MACE-MPA-0+D3(BJ) (machine-learned potential) predicts that Ba₂YGaS₅ [Cmc2₁] (-1.5% biaxial strain in the (010) plane, other dimensions held) has an energy relative to the unstrained cell of 4.248 meV/atom and a mean in-plane stress, positive in tension of -1.796 GPa.

DFT (PBE) predicts that NbP [I41md] (+1% biaxial strain in the (001) plane) has an energy relative to the unstrained cell of 3.295 meV/atom and a mean in-plane stress, positive in tension of 3.291 GPa.

r2SCAN meta-GGA gives Hf₃Nb₂O₁₀ [I4/mmm] (-1.2% biaxial strain in the (001) plane) an energy relative to the unstrained cell of 6.835 meV/atom and a mean in-plane stress, positive in tension of -8.110 GPa.

GFN1-xTB (tight binding) predicts that a 2D slab of Ti₄SeS₇ (+1.5% uniaxial strain along a shortest lattice vector) (remark: doubtful: the cells may differ in a second way, such as a distortion that only some of them made, so their differences needn't come from the stated change) has an energy relative to the unstrained cell of 0.871 meV/atom and a uniaxial stress, positive in tension of 0.650 N/m.

CHGNet 0.3.0 (machine-learned potential) gives HfTiTaN₃ [P3̄m1] (+1.5% biaxial strain in the (0001) plane) an energy relative to the unstrained cell of 2.664 meV/atom and a mean in-plane stress, positive in tension of 2.720 GPa.

PET-OMAD-S (machine-learned potential) gives CdHgTe₂ [P3m1] (+1.2% uniaxial strain along [1-100]) an energy relative to the unstrained cell of 0.515 meV/atom and a uniaxial stress, positive in tension of 0.407 GPa.

PET-OMat-S (machine-learned potential) predicts that Pb₂HfTiO₆ [P4mm] (-2% biaxial strain in the (001) plane) has an energy relative to the unstrained cell of 5.335 meV/atom and a mean in-plane stress, positive in tension of -2.623 GPa.

DFT (PBE) predicts that WMoCuAl₅ [P4/mmm] (+1.6% biaxial strain in the (001) plane, other dimensions held) has an energy relative to the unstrained cell of 8.099 meV/atom.

CHGNet 0.3.0 (machine-learned potential) predicts that a 2D slab of TiVO₄ (-0.75% uniaxial strain in its plane, at right angles to a shortest lattice vector) has an energy relative to the unstrained cell of 0.063 meV/atom and a uniaxial stress, positive in tension of -0.178 N/m.

PET-OMat-S (machine-learned potential) gives MnO₂ [P4₂nm] (+1% uniaxial strain along [110]) an energy relative to the unstrained cell of 1.142 meV/atom and a uniaxial stress, positive in tension of 3.634 GPa.

GFN1-xTB (tight binding) gives Sn₂Ge₅Si [P3m1] (-2.4% biaxial strain in the (0001) plane, other dimensions held) an energy relative to the unstrained cell of 14.64 meV/atom and a mean in-plane stress, positive in tension of -3.921 GPa.

DFT (PBE) predicts that CoWP [Pnma] (-0.5% biaxial strain in the (001) plane) has an energy relative to the unstrained cell of 0.893 meV/atom and a mean in-plane stress, positive in tension of -2.318 GPa.